DFT results

According to DD-RSH-CAM, Be_Si in sinoite (Si2ON2) (remark: this charge state isn't settled) has a dNN(Be–O) at q = +2 of 1.45 angstrom, a Be displacement from the ideal lattice site, charge state +2 of 0.62 angstrom, a dNN(Be–O) at q = +1 of 1.51 angstrom, a Be displacement from the ideal lattice site, charge state +1 of 0.07 angstrom, a dNN(Be–O) at q = 0 of 1.53 angstrom and a Be displacement from the ideal lattice site, charge state 0 of 0.11 angstrom.